First-principles data

## Zn4Pd7NiHf4 (space group P-43m)
MACE-MPA-0 (machine-learned potential) results
C11: 118.6 GPa
C12: 139.2 GPa
C44: 46.06 GPa

## BiInCu2Ni2 (space group P-6m2)
PET-OMat-S (machine-learned potential) results
C11: -91.17 GPa
C12: 351.1 GPa
C13: 60.16 GPa
C33: 166.8 GPa
C44: 11.32 GPa

## titanium digermanide (space group I4/mmm)
HSE06 results
remark: doubtful: the cell is unstable against strain in DFT
C11: 29.22 GPa
C12: 224.3 GPa
C13: 98.27 GPa
C33: 198.6 GPa
C44: 110.4 GPa

## yttrium disulfide (space group P42/mnm)
PBEsol results
remark: doubtful: the cell is unstable against strain in DFT
C11: -10.21 GPa
C12: 146.1 GPa
C13: 47.41 GPa
C33: 94.79 GPa
C44: -14.27 GPa

## La2NOCl (space group P3m1), on the lattice of Ac2NOCl
SevenNet-l3i5 (machine-learned potential) results
C11: 70.27 GPa
C12: 31.20 GPa
C13: 12.42 GPa
C33: 37.87 GPa
C44: 1.07 GPa

## CuCoIrW (space group F-43m)
MACE-MPA-0 (machine-learned potential) results
C11: 210.9 GPa
C12: 270.6 GPa
C44: 138.2 GPa

## CuRuF6 (space group P-31c)
SevenNet-0 (machine-learned potential) results
C11: 41.48 GPa
C12: 14.45 GPa
C13: 19.01 GPa
C33: 59.75 GPa
C44: -0.88 GPa

## Ca2Lu2O5 (space group P4/mmm)
r2SCAN results
remark: doubtful: the cell is unstable against strain in DFT
C11: 155.9 GPa
C12: 164.6 GPa
C13: 70.34 GPa
C33: 146.8 GPa
C44: 21.11 GPa

## RbCl3 (space group R-3m)
PET-OMAD-S (machine-learned potential) results
C11: 14.16 GPa
C12: 10.42 GPa
C13: 7.92 GPa
C33: 18.38 GPa
C44: 0.29 GPa

## Y2LaO4I (space group P4/mmm)
r2SCAN results
C11: 175.9 GPa
C12: 57.85 GPa
C13: 20.76 GPa
C33: 78.40 GPa
C44: -0.09 GPa

## TaLiSe3 (space group R3c)
MACE-MPA-0 (machine-learned potential) results
C11: 58.81 GPa
C12: 29.22 GPa
C13: 25.94 GPa
C33: 73.66 GPa
C44: 2.41 GPa

## Ni5Au3In4 (space group P3m1)
PET-OMat-S (machine-learned potential) results
C11: 169.9 GPa
C12: 109.2 GPa
C13: 82.44 GPa
C33: 110.2 GPa
C44: -0.76 GPa